We ran r2SCAN+rVV10 on tetragonal Sc4BiSb3 [I4/mmm, no. 139] and found that its ρ × λ (worst axis) is 54.3 ×10⁻¹⁶ Ω m².
When rhombohedral La2TeI2 [R-3m, no. 166] is calculated with r2SCAN+rVV10, the CIELAB lightness L* is 53, the a* is 1, the CIELAB b* is 19 and the C* value in CIELAB color space is 19.